With DD-PBE0 on HSE06 geometries, we obtain for Si on In's site next to interstitial O in bixbyite In2O3 [Ia-3] (charge +2, spin 1/2, on the In site with 6 O at a mean 2.19 Å, about C1 symmetry, nucleus: In with 6 O at 2.11 to 2.21 Å, 4.47 Å from the atom with the most spin) a NQCC of ¹¹⁵In of 134 MHz and an integrated spin magnetization in the atom's Voronoi volume of 0.001 electrons. With DFT-HSE06, we obtain for Se_O in InGaZnO4 (indium gallium zinc oxide) [P2/m, #10] (Ga and Zn ordered in rows, charge +1, spin 1/2, on the O site with 2 Ga and 2 Zn at a mean 2.03 Å, about Cs symmetry, nucleus: In with 6 O at 2.13 to 2.25 Å, 4.65 Å from the atom with the most spin, mean of 2 alike) (remark: this charge is never the stable one) a NQCC of ¹¹⁵In of 205 MHz, an asymmetry of the EFG tensor of 0.53, an integrated spin magnetization in the atom's Voronoi volume of 0.000 electrons, a s contribution to the site's PAW-sphere spin magnetisation of -0.001 electrons and a d-projected spin magnetization within the atom's PAW sphere of 0.001 electrons.